Simulation summary

At the ωB97M-V/SMD//B3LYP-D4 level, the aqueous oxidation of the Si-Si bond of SiH(SiH3)F-SiH3 (a cluster model of silicon) by H2O2 with HF (3 further explicit waters, etchant at 1 mol/L, its parts already together, multistep oxidation) (remark: this method missed its lab check) shows a gas-phase electronic part of the Gibbs energy barrier at 25 °C of 59.9 kJ/mol, a continuum solvation part of the Gibbs energy barrier at 25 °C of -31.4 kJ/mol, a zero-point part of the Gibbs energy barrier at 25 °C of 0.9 kJ/mol, a thermal enthalpy part of the Gibbs energy barrier at 25 °C of 0.3 kJ/mol and an entropic (-TΔS) part of the Gibbs energy barrier at 25 °C of 51.3 kJ/mol.

According to ωB97M-V/SMD//B3LYP-D4, the aqueous cleavage of the Sn-O bond of Sn(OH)3-OSn(OH)3 (a cluster model of SnO2) by acid hydrolysis with H3O⁺ (3 further explicit waters, etchant at 1 mol/L, hydrolysis) (remark: this method missed its lab check; the metal has fewer neighbors than in many solids, so may react far more easily than its film; the metal may hold too few waters; ωB97M-V's barriers on metals are below measured ones; forms with a further bridge, which can be much lower, were left out) has a gas-phase electronic part of the Gibbs energy barrier at 25 °C of 26.5 kJ/mol, a continuum solvation part of the Gibbs energy barrier at 25 °C of 21.9 kJ/mol, a thermal enthalpy part of the Gibbs energy barrier at 25 °C of -3.2 kJ/mol and an entropic (-TΔS) part of the Gibbs energy barrier at 25 °C of 5.4 kJ/mol.

At the ωB97M-V/SMD//B3LYP-D4 level, the aqueous cleavage of the Ge-H bond of GeH2(SiH3)-H (a cluster model of SiGe) by HF2⁻ with NH4⁺ (3 further explicit waters, etchant at 1 mol/L, its parts already together, direct path with no adduct) (remark: this method missed its lab check; ωB97M-V's barriers for Ge and SiGe are far above those from measured etch rates) shows a gas-phase electronic part of the Gibbs energy barrier at 25 °C of 71.9 kJ/mol, a continuum solvation part of the Gibbs energy barrier at 25 °C of 10.7 kJ/mol, a zero-point part of the Gibbs energy barrier at 25 °C of 0.6 kJ/mol, a thermal enthalpy part of the Gibbs energy barrier at 25 °C of 1.0 kJ/mol and an entropic (-TΔS) part of the Gibbs energy barrier at 25 °C of 47.2 kJ/mol.

At the ωB97M-V/SMD//B3LYP-D4 level, the Si–Si cleavage step in silicon wet etching by aqueous HF2⁻ with NH4⁺ (cluster model SiHF2-SiH3) (3 additional explicit water molecules, 1 M preassociated etchant, associative pathway) (remark: this method missed its lab check) shows a gas-phase electronic part of the Gibbs energy barrier at 25 °C of 217.1 kJ/mol, a continuum solvation part of the Gibbs energy barrier at 25 °C of -159.0 kJ/mol, a zero-point part of the Gibbs energy barrier at 25 °C of 0.9 kJ/mol, a thermal enthalpy part of the Gibbs energy barrier at 25 °C of -2.1 kJ/mol and an entropic (-TΔS) part of the Gibbs energy barrier at 25 °C of 4.5 kJ/mol.

At the ωB97M-V/SMD//B3LYP-D4 level, the aqueous oxidation of the Si-Si bond of SiF3-SiH3 (a cluster model of silicon) by H2O2 with F⁻ (3 further explicit waters, etchant at 1 mol/L, its parts already together, multistep oxidation) (remark: this method missed its lab check) shows a gas-phase electronic part of the Gibbs energy barrier at 25 °C of 114.6 kJ/mol, a continuum solvation part of the Gibbs energy barrier at 25 °C of -59.2 kJ/mol, a zero-point part of the Gibbs energy barrier at 25 °C of -3.7 kJ/mol, a thermal enthalpy part of the Gibbs energy barrier at 25 °C of -7.1 kJ/mol and an entropic (-TΔS) part of the Gibbs energy barrier at 25 °C of 17.8 kJ/mol.

At the ωB97M-V/SMD//B3LYP-D4 level, aqueous F⁻ attack on cluster-modeled low-k organosilicate (Si(CH3)(OH)2-OSiH3) with Si-O bond rupture (no explicit water beyond the model, etchant concentration 1 mol·L⁻¹, associative mechanism) (remark: this method missed its lab check; with so few waters the barrier may be far off) shows a gas-phase electronic part of the Gibbs energy barrier at 25 °C of -9.9 kJ/mol, a continuum solvation part of the Gibbs energy barrier at 25 °C of 39.2 kJ/mol, a zero-point part of the Gibbs energy barrier at 25 °C of -0.1 kJ/mol, a thermal enthalpy part of the Gibbs energy barrier at 25 °C of -1.8 kJ/mol and an entropic (-TΔS) part of the Gibbs energy barrier at 25 °C of 6.5 kJ/mol.

According to ωB97M-V/SMD//B3LYP-D4, the aqueous cleavage of the Al-O bond of [Al(OH)3-OSi(OH)3]⁻ (a cluster model of a silicate of Al) by HF with H3O⁺ (extra explicit H2O: 3, etchant: 1 mol/L, preassociated, pathway: metal binds incoming ligand first) (remark: this method missed its lab check; the metal has fewer neighbors than in many solids, so may react far more easily than its film; the metal may hold too few waters; ωB97M-V's barriers on metals are below measured ones; forms with a further bridge, which can be much lower, were left out) has a gas-phase electronic part of the Gibbs energy barrier at 25 °C of 92.1 kJ/mol, a continuum solvation part of the Gibbs energy barrier at 25 °C of -46.7 kJ/mol, a zero-point part of the Gibbs energy barrier at 25 °C of -4.3 kJ/mol, a thermal enthalpy part of the Gibbs energy barrier at 25 °C of -2.7 kJ/mol and an entropic (-TΔS) part of the Gibbs energy barrier at 25 °C of 3.6 kJ/mol.

According to ωB97M-V/SMD//B3LYP-D4, the aqueous cleavage of the Si-O bond of SiF-O at a corner of the prism Si6O9, on the edge between its two triangles, whose other corners bear H (a cluster model of SiO2) by OH⁻ (3 additional explicit water molecules, 1 M etchant, associative mechanism) (remark: this method missed its lab check) has a gas-phase electronic part of the Gibbs energy barrier at 25 °C of -53.4 kJ/mol, a continuum solvation part of the Gibbs energy barrier at 25 °C of 33.6 kJ/mol, a zero-point part of the Gibbs energy barrier at 25 °C of 9.2 kJ/mol, a thermal enthalpy part of the Gibbs energy barrier at 25 °C of -1.6 kJ/mol and an entropic (-TΔS) part of the Gibbs energy barrier at 25 °C of 59.1 kJ/mol.

According to ωB97M-V/SMD//B3LYP-D4, the aqueous Sc(OH)F(H2O)-NHSc(OH)2(H2O) + HF + H3O⁺ reaction (Sc–N cleavage, ScN cluster model) (extra explicit H2O: 3, etchant: 1 mol/L, preassociated, pathway: metal binds incoming ligand first) (remark: this method missed its lab check; the metal has fewer neighbors than in many solids, so may react far more easily than its film; the metal may hold too few waters; ωB97M-V's barriers on metals are below measured ones; forms with a further bridge, which can be much lower, were left out) has a gas-phase electronic part of the Gibbs energy barrier at 25 °C of 98.4 kJ/mol, a continuum solvation part of the Gibbs energy barrier at 25 °C of -35.4 kJ/mol, a zero-point part of the Gibbs energy barrier at 25 °C of -9.0 kJ/mol, a thermal enthalpy part of the Gibbs energy barrier at 25 °C of -3.9 kJ/mol and an entropic (-TΔS) part of the Gibbs energy barrier at 25 °C of 8.5 kJ/mol.

At the ωB97M-V/SMD//B3LYP-D4 level, the aqueous cleavage of the Si-O bond of Si(OH)3-OC2H5 (a cluster model of deposited SiO2) by water (helped by H3PO4) (3 further explicit waters, etchant at 1 mol/L, associative path) (remark: this method missed its lab check) shows a gas-phase electronic part of the Gibbs energy barrier at 25 °C of -51.8 kJ/mol, a continuum solvation part of the Gibbs energy barrier at 25 °C of 46.5 kJ/mol, a zero-point part of the Gibbs energy barrier at 25 °C of 8.0 kJ/mol, a thermal enthalpy part of the Gibbs energy barrier at 25 °C of -5.8 kJ/mol and an entropic (-TΔS) part of the Gibbs energy barrier at 25 °C of 69.3 kJ/mol.

At the ωB97M-V/SMD//B3LYP-D4 level, neutral Si–O bond hydrolysis in Si(OH)2F–OSi(OH)3 (SiO2 cluster model) in water (in water alone, 1 additional explicit solvent water, associative mechanism) (remark: this method missed its lab check) shows a gas-phase electronic part of the Gibbs energy barrier at 25 °C of 8.6 kJ/mol, a continuum solvation part of the Gibbs energy barrier at 25 °C of 4.0 kJ/mol, a zero-point part of the Gibbs energy barrier at 25 °C of 14.9 kJ/mol, a thermal enthalpy part of the Gibbs energy barrier at 25 °C of -10.0 kJ/mol and an entropic (-TΔS) part of the Gibbs energy barrier at 25 °C of 58.8 kJ/mol.

At the ωB97M-V/SMD//B3LYP-D4 level, the aqueous cleavage of the Si-N bond of Si(SiH3)2(NH2)-NHSiH3 (a cluster model of silicon-rich nitride) by HF with H3O⁺ (3 additional explicit water molecules, 1 M preassociated etchant, associative pathway) (remark: this method missed its lab check; probably overstates the barrier, as another protonated group would leave first; rough, as its top isn't a saddle; ωB97M-V's Si-N barriers are far below those from measured etch rates) shows a gas-phase electronic part of the Gibbs energy barrier at 25 °C of 38.6 kJ/mol, a continuum solvation part of the Gibbs energy barrier at 25 °C of -4.2 kJ/mol, a zero-point part of the Gibbs energy barrier at 25 °C of -10.3 kJ/mol, a thermal enthalpy part of the Gibbs energy barrier at 25 °C of 1.7 kJ/mol and an entropic (-TΔS) part of the Gibbs energy barrier at 25 °C of -4.5 kJ/mol.

At the ωB97M-V/SMD//B3LYP-D4 level, the NH3-promoted aqueous-phase hydrolysis of the Ti-O linkage in the Ti(OH)3-OTi(OH)3 cluster representing TiO2 (explicit solvation by 3 extra waters, 1 molar etchant, hydrolytic mechanism) (remark: this method missed its lab check; B3LYP-D4 and ωB97M-V disagree, so the saddle may be misplaced; the metal has fewer neighbors than in many solids, so may react far more easily than its film; the metal may hold too few waters; ωB97M-V's barriers on metals are below measured ones; forms with a further bridge, which can be much lower, were left out) shows a gas-phase electronic part of the Gibbs energy barrier at 25 °C of -2.2 kJ/mol, a continuum solvation part of the Gibbs energy barrier at 25 °C of 31.7 kJ/mol, a zero-point part of the Gibbs energy barrier at 25 °C of -3.9 kJ/mol, a thermal enthalpy part of the Gibbs energy barrier at 25 °C of -1.5 kJ/mol and an entropic (-TΔS) part of the Gibbs energy barrier at 25 °C of 4.9 kJ/mol.

According to ωB97M-V/SMD//B3LYP-D4, the aqueous cleavage of the Si-H bond of Si(OSiH3)3-H (a cluster model of silicon's native oxide) by water (helped by ethylenediamine) (3 further explicit waters, etchant at 1 mol/L, associative path) (remark: this method missed its lab check) has a gas-phase electronic part of the Gibbs energy barrier at 25 °C of -9.8 kJ/mol, a continuum solvation part of the Gibbs energy barrier at 25 °C of 15.6 kJ/mol, a zero-point part of the Gibbs energy barrier at 25 °C of -4.3 kJ/mol and a thermal enthalpy part of the Gibbs energy barrier at 25 °C of -2.1 kJ/mol.

At the ωB97M-V/SMD//B3LYP-D4 level, aqueous-phase oxidation of the germanium–hydrogen bond of Ge(GeH3)F2-H, a cluster representing germanium, by peroxyacetic acid (stepwise oxidative pathway, 1 M etchant, 3 added explicit waters) (remark: this method missed its lab check; probably too high, as this functional overestimates saddles with a long O-O bond; ωB97M-V's barriers for Ge and SiGe are far above those from measured etch rates) shows a gas-phase electronic part of the Gibbs energy barrier at 25 °C of 62.8 kJ/mol, a continuum solvation part of the Gibbs energy barrier at 25 °C of 12.3 kJ/mol, a zero-point part of the Gibbs energy barrier at 25 °C of -1.5 kJ/mol, a thermal enthalpy part of the Gibbs energy barrier at 25 °C of 0.2 kJ/mol and an entropic (-TΔS) part of the Gibbs energy barrier at 25 °C of 53.0 kJ/mol.

At the ωB97M-V/SMD//B3LYP-D4 level, the aqueous cleavage of the Si-C bond of SiF3-CH2OH (a cluster model of a low-k film, as made or after a plasma) by water (associative route in pure H₂O, 3 explicit waters in addition to the reactants) (remark: this method missed its lab check) shows a gas-phase electronic part of the Gibbs energy barrier at 25 °C of 130.2 kJ/mol, a continuum solvation part of the Gibbs energy barrier at 25 °C of -45.8 kJ/mol, a zero-point part of the Gibbs energy barrier at 25 °C of -0.7 kJ/mol, a thermal enthalpy part of the Gibbs energy barrier at 25 °C of -2.9 kJ/mol and an entropic (-TΔS) part of the Gibbs energy barrier at 25 °C of 50.8 kJ/mol.

According to ωB97M-V/SMD//B3LYP-D4, cleavage of Si-O in SiH2(GeH3)-OH by OH⁻ in water, SiH2(GeH3)-OH being a cluster model of SiGe (3 additional explicit water molecules, 1 M etchant, associative mechanism) (remark: this method missed its lab check) has a gas-phase electronic part of the Gibbs energy barrier at 25 °C of 37.1 kJ/mol, a continuum solvation part of the Gibbs energy barrier at 25 °C of 9.1 kJ/mol, a zero-point part of the Gibbs energy barrier at 25 °C of -0.3 kJ/mol, a thermal enthalpy part of the Gibbs energy barrier at 25 °C of -6.2 kJ/mol and an entropic (-TΔS) part of the Gibbs energy barrier at 25 °C of 16.0 kJ/mol.

At the ωB97M-V/SMD//B3LYP-D4 level, the oxidation of the In–As bond in the InAs cluster model In(OH)2(H2O)-AsH2 by H2O2 in aqueous solution (1 additional explicit water molecule(s), etchant 1 mol/L, stepwise oxidation) (remark: this method missed its lab check; probably too high, as this functional overestimates saddles with a long O-O bond; the metal has fewer neighbors than in many solids, so may react far more easily than its film; the metal may hold too few waters; ωB97M-V's barriers on metals are below measured ones) shows a gas-phase electronic part of the Gibbs energy barrier at 25 °C of 209.3 kJ/mol, a continuum solvation part of the Gibbs energy barrier at 25 °C of -58.7 kJ/mol, a zero-point part of the Gibbs energy barrier at 25 °C of -17.6 kJ/mol, a thermal enthalpy part of the Gibbs energy barrier at 25 °C of 10.0 kJ/mol and an entropic (-TΔS) part of the Gibbs energy barrier at 25 °C of -22.8 kJ/mol.

At the ωB97M-V/SMD//B3LYP-D4 level, aqueous-phase scission of the zirconium–oxygen bond in Zr(OH)3-OZr(OH)3 (a molecular model for ZrO2) by the F⁻ ion (2 extra explicit H2O, [etchant] = 1 M, incoming ligand coordinates to the metal first) (remark: this method missed its lab check; the metal has fewer neighbors than in many solids, so may react far more easily than its film; the metal may hold too few waters; ωB97M-V's barriers on metals are below measured ones; forms with a further bridge, which can be much lower, were left out) shows a gas-phase electronic part of the Gibbs energy barrier at 25 °C of 52.2 kJ/mol, a continuum solvation part of the Gibbs energy barrier at 25 °C of -5.3 kJ/mol, a zero-point part of the Gibbs energy barrier at 25 °C of 2.4 kJ/mol, a thermal enthalpy part of the Gibbs energy barrier at 25 °C of -4.5 kJ/mol and an entropic (-TΔS) part of the Gibbs energy barrier at 25 °C of 8.9 kJ/mol.

At the ωB97M-V/SMD//B3LYP-D4 level, ClO⁻ oxidation of the germanium–hydrogen bond of GeH2(GeH3)-H, a cluster representing germanium, in aqueous medium (3 additional explicit water molecules, 1 M etchant, single-step oxidation) (remark: this method missed its lab check; B3LYP-D4 and ωB97M-V disagree, so the saddle may be misplaced; only the oxidant's O transfer was searched, and its Cl transfer may be much faster; ωB97M-V's barriers for Ge and SiGe are far above those from measured etch rates) shows a gas-phase electronic part of the Gibbs energy barrier at 25 °C of 77.2 kJ/mol, a continuum solvation part of the Gibbs energy barrier at 25 °C of -2.5 kJ/mol, a zero-point part of the Gibbs energy barrier at 25 °C of 3.6 kJ/mol, a thermal enthalpy part of the Gibbs energy barrier at 25 °C of -2.5 kJ/mol and an entropic (-TΔS) part of the Gibbs energy barrier at 25 °C of 58.0 kJ/mol.

At the ωB97M-V/SMD//B3LYP-D4 level, bond-breaking attack by aqueous HF, with H3O⁺ present, on the Y–O bond of the Y-silicate model cluster Y(OH)2(H2O)–OSi(OH)3 (extra explicit H2O: 3, etchant: 1 mol/L, preassociated, pathway: metal binds incoming ligand first) (remark: this method missed its lab check; the metal has fewer neighbors than in many solids, so may react far more easily than its film; the metal may hold too few waters; ωB97M-V's barriers on metals are below measured ones; forms with a further bridge, which can be much lower, were left out) shows a gas-phase electronic part of the Gibbs energy barrier at 25 °C of 36.5 kJ/mol, a continuum solvation part of the Gibbs energy barrier at 25 °C of 6.2 kJ/mol, a zero-point part of the Gibbs energy barrier at 25 °C of -1.4 kJ/mol, a thermal enthalpy part of the Gibbs energy barrier at 25 °C of -4.3 kJ/mol and an entropic (-TΔS) part of the Gibbs energy barrier at 25 °C of 9.2 kJ/mol.

At the ωB97M-V/SMD//B3LYP-D4 level, the aqueous cleavage of the Si-N bond of Si(OPO(OH)2)(OH)2-NHSiH3 (a cluster model of nitride in phosphoric acid) by F⁻ with NH4⁺ (3 additional explicit water molecules, 1 M preassociated etchant, associative pathway) (remark: this method missed its lab check; a deeper minimum may come first, from which it would be higher; ωB97M-V's Si-N barriers are far below those from measured etch rates) shows a gas-phase electronic part of the Gibbs energy barrier at 25 °C of 73.3 kJ/mol, a continuum solvation part of the Gibbs energy barrier at 25 °C of -50.5 kJ/mol, a zero-point part of the Gibbs energy barrier at 25 °C of 9.6 kJ/mol, a thermal enthalpy part of the Gibbs energy barrier at 25 °C of -3.8 kJ/mol and an entropic (-TΔS) part of the Gibbs energy barrier at 25 °C of 8.6 kJ/mol.

According to ωB97M-V/SMD//B3LYP-D4, the aqueous cleavage of the Hf-O bond of HfF3-OSi(OH)3 (a cluster model of a silicate of Hf) by F⁻ (3 further explicit waters, etchant at 1 mol/L, a path on which the metal first binds the new group) (remark: this method missed its lab check; the metal has fewer neighbors than in many solids, so may react far more easily than its film; the metal may hold too few waters; ωB97M-V's barriers on metals are below measured ones; forms with a further bridge, which can be much lower, were left out) has a gas-phase electronic part of the Gibbs energy barrier at 25 °C of 15.8 kJ/mol, a continuum solvation part of the Gibbs energy barrier at 25 °C of 43.0 kJ/mol, a zero-point part of the Gibbs energy barrier at 25 °C of -6.5 kJ/mol, a thermal enthalpy part of the Gibbs energy barrier at 25 °C of -0.3 kJ/mol and an entropic (-TΔS) part of the Gibbs energy barrier at 25 °C of 0.8 kJ/mol.

According to ωB97M-V/SMD//B3LYP-D4, the aqueous cleavage of the Ga-O bond of Ga(OH)2(H2O)-OSn(OH)3 (a cluster model of an oxide of In, Ga, Zn or Sn, such as IGZO or ITO) by water (extra explicit H2O: 3, medium: pure water, reaction: hydrolysis) (remark: this method missed its lab check; the metal has fewer neighbors than in many solids, so may react far more easily than its film; the metal may hold too few waters; ωB97M-V's barriers on metals are below measured ones; forms with a further bridge, which can be much lower, were left out) has a gas-phase electronic part of the Gibbs energy barrier at 25 °C of 45.3 kJ/mol, a continuum solvation part of the Gibbs energy barrier at 25 °C of -0.7 kJ/mol, a zero-point part of the Gibbs energy barrier at 25 °C of -8.4 kJ/mol, a thermal enthalpy part of the Gibbs energy barrier at 25 °C of 0.9 kJ/mol and an entropic (-TΔS) part of the Gibbs energy barrier at 25 °C of -3.7 kJ/mol.